When Au substituting for Rh (next to 9 Rh and 3 Ru) in Ru7Rh5 (space group P-6m2) (20% Au) is calculated with M11-L, the density of states N(E) averaged over approximately E_F ± 0.4 eV is 1.082 states/eV per atom.

When a neutral H interstitial in Ba2Rh (space group P-3m1) (36-atom cell) is calculated with DFT (r2SCAN), the density of states N(E) averaged over approximately E_F ± 0.4 eV is 0.589 states/eV per atom.